Calculated properties

Mo interstitial in a-Na₂Si₂O₅, total charge +2, sample mean over the set of cells | PBEsol on r2SCAN geometries (remark: not checked against measurements; a learned potential made the glass; a lower path may be missing) | effective migration barrier over 10 Å, measured from the lowest site: 2.25 eV
an extra Ti atom in hydrogenated amorphous silicon carbonitride (SiCN:H) with 39% H, charge 0, mean over cells | PBEsol on r2SCAN geometries (remark: not checked against measurements; the glass is a bond-switching model; a lower path may be missing) | effective migration barrier over 10 Å, measured from the lowest site: 3.46 eV
Zn interstitial in a-HfO₂, total charge +2, sample mean over the set of cells | r2SCAN+rVV10 on r2SCAN geometries (remark: not checked against measurements; a learned potential made the glass) | effective migration barrier over 10 Å, measured from the lowest site: 2.56 eV
normal-density amorphous SiO₂ prepared by bond switching with a single Co interstitial, total charge +1, sample mean over the set of cells | r²SCAN (remark: not checked against measurements; the glass is a bond-switching model) | effective migration barrier over 10 Å, measured from the lowest site: 0.81 eV
an extra Ni atom in hydrogenated amorphous carbon (a-C:H) with 36% H, charge 0, mean over cells | r2SCAN+rVV10 on r2SCAN geometries (remark: not checked against measurements; the glass is a bond-switching model; an electronic state is unsure; a lower path may be missing) | effective migration barrier over 10 Å, measured from the lowest site: 2.57 eV
extra Co atom in H-free amorphous silicon oxycarbide with 9% C, total charge +1, sample mean over the set of cells | HSE06 on r2SCAN geometries (remark: not checked against measurements; the glass is a bond-switching model) | effective migration barrier over 10 Å, measured from the lowest site: 0.88 eV
Rh interstitial in a-TiSi₂O₆, total charge +1, sample mean over the set of cells | DD-PBE0 on r2SCAN geometries (remark: not checked against measurements; a learned potential made the glass) | effective migration barrier over 10 Å, measured from the lowest site: 1.21 eV
interstitial Sc impurity in hydrogenated silicon nitride dielectric (amorphous SiN:H, [H] = 20 at.%), total charge +1, sample mean over the set of cells | HSE06 on r2SCAN geometries (remark: not checked against measurements; the glass is a bond-switching model; a lower path may be missing; the guest binds to a flaw of the glass in some cells) | effective migration barrier over 10 Å, measured from the lowest site: 3.70 eV